DFT results

Within HSE06 on r2SCAN geometries, an In atom (with a share of the trapped electrons; neighbours O at 2.15, 2.16, 2.19 and 2.20 Å; nearest metal Ga at 2.92 Å; 4.7 Å from the defect) at an O vacancy holding one H (charge -1; as H on metal; the missing O was bonded to 2 Ga and 1 Zn; nearest metals Ga at 1.9 Å, Zn at 2.5 Å, Ga at 2.9 Å, Ga at 3.1 Å and In at 3.6 Å) in amorphous InGaZnO4 (remark: such values missed their lab check, which had only other elements; a learned potential made the glass; metals trap two of the electrons, and in HSE06 such forms are almost never as stable as charge +1; includes a lasting rearrangement of the glass) is found to have a C_Q(¹¹⁵In) of 189 MHz and an asymmetry parameter η of the electric field gradient tensor of 0.29.